r2SCAN+D3(BJ) predicts that Ta6Te3S (#38) (under uniaxial strain of -2% in the [010] direction) (remark: without LO-TO splitting) has an ω_max(Γ) of 303 1/cm.

PET-OMat-S (machine-learned potential) predicts that Ba2P (#225) (remark: without LO-TO splitting) has an ω_max(Γ) of 169 1/cm.